DFT results

Task: estimate the GW (G₀W₀@LDA) result for 2H-S2Sn [P-3m1, trigonal].
Answer: calculated direct band gap 2.575 eV
In experiments on it, the smallest direct gap is 2.88 eV (CdI2 type, single crystal, forbidden direct transitions, optical absorption).

Task: estimate the GLLB-SC result for trigonal ordered Sn0.75Si0.25SSe [P-3m1, trigonal].
Answer: hole effective mass (harmonic mean over directions) 0.549 m₀

Q: What does SevenNet-l3i5 (machine-learned potential) give for trigonal In2P3Tl [P3m1, trigonal]?
A: The elastic constant C44 is 28.52 GPa, the Hill-averaged Poisson ratio is 0.241, the speed of sound (longitudinal, polycrystalline) is 4.135 km s⁻¹, the polycrystalline transverse sound velocity is 2.417 km s⁻¹ and the Debye temperature (elastic) is 266.3 K.

Q: What does PBE give for tetragonal InN5Sc2Y2 [I4/mmm, tetragonal] ((001)-plane biaxial strain: +0.5%)?
A: The lattice constant a is 3.363 angstrom, the unit-cell parameter c is 23.56 angstrom, the ρ is 5.640 g/cm^3, the mean NN distance is 2.277 angstrom, the distance from indium to the closest atom in its first coordination shell is 2.378 angstrom and the longest center-to-vertex distance in the In coordination polyhedron is 2.504 angstrom.

Q: What does PBE give for tetragonal C2NbSc [P4/mmm, tetragonal]?
A: The E_f is -0.66 eV atom⁻¹.

Task: estimate the r2SCAN result for tetragonal CoHf2Mn [I4/mmm, tetragonal].
Answer: spin polarisation near the Fermi level 35.14 % and highest spin magnetic moment among all atomic sites 0.870 Bohr magnetons

Q: What does r2SCAN give for tetragonal Al2BaO6Sn [P4/mmm, tetragonal]?
A: The volume per atom is 10.7 Å^3/atom.

Q: What does MACE-MPA-0 (machine-learned potential) give for cubic BaCeNaNbO6 [F-43m, cubic]?
A: The E_f is -2.93 eV atom⁻¹.

Q: What does r²SCAN+rVV10 give for orthorhombic O6Pb3Se [Cmcm, orthorhombic] (pressurized to 3 GPa) (remark: doubtful)?
A: The hole effective mass (harmonic mean over directions) is 2.405 m₀.

Task: estimate the optB86b-vdW result for trigonal S4Se4Sn3Zr [P3m1, trigonal] (remark: doubtful: the gap is so narrow that the bands may be crossed or inverted).
Answer: calculated direct band gap 0.804 eV

Task: estimate the PBE result for monoclinic ordered In0.5Ga0.25Al0.25Sb [Pm, monoclinic].
Answer: E_f -0.14 eV atom⁻¹

Task: estimate the PBE result for cubic F2Sr.
Answer: calculated direct band gap 7.133 eV

Task: estimate the PBEsol result for tetragonal Co6TaW [P4/mmm, tetragonal] ((001)-plane biaxial strain: -3.6%).
Answer: lattice constant a 3.440 angstrom, unit-cell parameter c 7.382 angstrom, ρ 13.66 g/cm^3, mean NN distance 2.432 angstrom, distance from tantalum to the closest atom in its first coordination shell 2.432 angstrom and longest center-to-vertex distance in the Ta coordination polyhedron 2.553 angstrom

Q: What does PBEsol give for wurtzite MgO [P63mc] (-0.8% uniaxial strain along [11-20])?
A: The mean lateral strain ε_lat is 0.365 %.

Q: What does SevenNet-l3i5 (machine-learned potential) give for tetragonal HfO9Pb3Zr2 [P4/mmm, tetragonal]?
A: The softest optical mode frequency at q = 0 (negative if unstable) is -130.2 cm⁻¹.

Q: What does PBEsol give for Mn2OTe [P3m1]?
A: The N(E) within ~0.2 eV of EF is 0.609 states/eV per atom, the average band velocity magnitude at EF is 2.623 10⁵ m/s, the spin polarisation near the Fermi level is -34.24 % and the highest spin magnetic moment among all atomic sites is 4.108 Bohr magnetons.

Q: What does PBEsol give for rhombohedral AlBiFe2O6 [R3, rhombohedral] (uniaxial strain ∥ [0001]: +1.5%)?
A: The volume per atom is 10.9 Å^3/atom.

Q: What does PBE give for orthorhombic ordered Ba0.5Ca0.5NbO3 [Amm2, orthorhombic] (remark: doubtful)?
A: The N(E) within ~0.2 eV of EF is 0.249 states/eV per atom.

Task: estimate the LDA result for LuAgSSe [I41md] (remark: doubtful: it includes the strain energy of another functional's geometry).
Answer: E_f -1.19 eV atom⁻¹

Task: estimate the SCAN result for orthorhombic Si8TaTi3 [C222, orthorhombic] (remark: doubtful: it includes the strain energy of another functional's geometry).
Answer: E_f -0.50 eV atom⁻¹

Task: estimate the PET-OMAD-S (machine-learned potential) result for orthorhombic CuKO3Y [Imm2, orthorhombic].
Answer: volume per atom 13.1 Å^3/atom

Task: estimate the HSE06 result for LiFeHf2O6 [Pmm2] (at 8 GPa).
Answer: highest spin magnetic moment among all atomic sites 4.183 Bohr magnetons

Q: What does PET-OMat-S (machine-learned potential) give for an atomically thin sheet of Sb2Te3 (uniaxially strained by +1.6% along a shortest lattice vector, transverse dimensions unchanged)?
A: The elastic strain energy is 1.354 meV/atom and the uniaxial stress (tension positive) is 0.789 N/m.

Task: estimate the optB88-vdW result for face-centered cubic Ni (FM).
Answer: N(E) within ~0.4 eV of EF 1.513 states/eV per atom, spin polarisation near the Fermi level -63.87 % and highest spin magnetic moment among all atomic sites 0.607 Bohr magnetons
In the lab, Ni (fcc, Fm-3m) shows an ordered moment of 0.6 μB (for Ni, 0 K, neutron diffraction).